Calculated properties

Calculations on AlH(CH$_3$)$_2$ adsorbed on the Cl-precovered (7.8 nm⁻²), Al/Ir-terminated IrAl(110) surface (simulation cell of 1.02 nm² in the surface plane) with rev-vdW-DF2 (remark: an adsorbed state may be short-lived; it may split as it lands) yield a shortest bond from adsorbate H to surface Ir of 1.67 Å, a Al-C bond length within the adsorbate of 1.96 Å and a Al-H bond length within the adsorbate of 1.93 Å.